r²SCAN+rVV10 predicts that cation-codoped polar orthorhombic Hf0.5Zr0.5O2 containing Sc (9.38% of cation sites) and V (9.38% of cation sites) (cell and ions relaxed to zero stress, single Hf13Zr13Sc3V3O64 SQS cell) (remark: not checked against measurements) has a lattice constant a of 5.275 Å, a lattice constant b of 5.004 Å and a lattice constant c of 5.050 Å.
DFT-LDA gives wurtzite ZnS with Ca on 25% of the cation sites (stress-free, one quasi-random Zn36Ca12S48 cell) (remark: not checked against measurements) a lattice constant a of 3.897 Å and a lattice constant c of 6.182 Å.
r²SCAN predicts that layered hexagonal AlN (layers constrained to be planar) co-doped with 2.08% Ti on the cation sublattice and 2.08% C on the anion sublattice (cell and ions relaxed to zero stress, single Al47TiCN47 SQS cell) (remark: not checked against measurements) has a lattice constant a of 3.299 Å and a lattice constant c of 4.151 Å.
DFT-LDA gives ZB AlN containing 8.33% boron and 8.33% lanthanum (cation basis) (cell and ions relaxed to zero stress, single Al40B4La4N48 SQS cell) (remark: not checked against measurements) a lattice constant a of 4.387 Å.
DFT-LDA predicts that polar orthorhombic (Pca21) HfO2 with Mg on 6.25% of the cation sites and Mo on 6.25% of the cation sites (stress-free, one quasi-random Hf28Mg2Mo2O64 cell) (remark: not checked against measurements) has a lattice constant a of 5.172 Å, a lattice constant b of 4.956 Å and a lattice constant c of 4.986 Å.
DFT-LDA predicts that layered hexagonal (held flat) AlN with B on 12.5% of the cation sites and Gd on 12.5% of the cation sites (stress-free, one quasi-random Al36B6Gd6N48 cell) (remark: not checked against measurements) has a lattice constant a of 3.385 Å and a lattice constant c of 4.159 Å.
rev-vdW-DF2 gives WS2 [P63/mmc] (2H polytype) a lattice constant a of 3.171 Å and a lattice constant c of 12.430 Å.
r²SCAN+rVV10 predicts that planar-constrained hexagonal h-ZnO with 25% of the cations replaced by Li and 25% by Ga (cell and ions relaxed to zero stress, single Zn24Li12Ga12O48 SQS cell) (remark: not checked against measurements) has a lattice constant a of 3.395 Å and a lattice constant c of 4.311 Å.